Calculated properties

We ran r2SCAN+rVV10 on rescaled r2SCAN geometries on B<sub>i</sub> in cubic molybdenum (Mo) in Im-3m (in equilibrium with B<sub>2</sub>H<sub>6</sub> and H<sub>2</sub> at 1 bar each, compound phases excluded) (remark: the same calculation in r2SCAN missed its lab check on heats of solution; beyond the dilute limit, so only a formal value) and found that its log10 of the solubility in B atoms per host atom (800 °C) is -1.9.

We ran DFT (r2SCAN) on B<sub>i</sub> in hexagonal titanium (Ti) in P6<sub>3</sub>/mmc (in equilibrium with B<sub>2</sub>H<sub>6</sub> and H<sub>2</sub> at 1 bar each, compound phases excluded) (remark: this method missed its lab check on heats of solution; beyond the dilute limit, so only a formal value) and found that its log10 of the solubility in B atoms per host atom (100 °C) is 11.7, its log10 of the solubility in B atoms per host atom (400 °C) is 8.8 and its log10 of the solubility in B atoms per host atom (800 °C) is 7.6.

We ran RPBE on rescaled r2SCAN geometries on the B–vacancy complex in cubic copper (Cu) in Fm-3m (equilibrium vacancies, 1 bar B<sub>2</sub>H<sub>6</sub> + 1 bar H<sub>2</sub>, compound formation excluded) (remark: not checked against measurements) and found that its log10 of the solubility in B atoms per host atom (100 °C) is -18.7 and its log10 of the solubility in B atoms per host atom (400 °C) is -7.1.

When interstitial B in Ru in P63/mmc (under 1 bar each of B2H6 and H2, if no compound forms) is calculated with DFT (r2SCAN) (remark: this method missed its lab check on heats of solution; beyond the dilute limit, so only a formal value), the log10 of the solubility in B atoms per host atom (400 °C) is -1.8 and the log10 of the solubility in B atoms per host atom (800 °C) is 0.8.